DFT results

According to DFT-PBEsol, the band of the skeletal bend at CH bonded to two C and Hf (the lower in wavenumber of 2 such; 2 modes per cell) at the reacting site after the step O-Hf(C5H5)(NMe2)(OH)* + H2O → O-Hf(C5H5)(OH)2* + HNMe2 (earlier: HfCp(NMe2)3 binds at O-H and loses NMe2 as HNMe2, then H2O replaces the grafted group's NMe2 with OH, releasing HNMe2) on α-cristobalite SiO2(101) with 4.9 single silanols per nm² (1.6 nm² cell) (remark: not checked against measurements; the product may have lower forms) has an infrared intensity per cell for polarization perpendicular to the surface of 0.1 km/mol.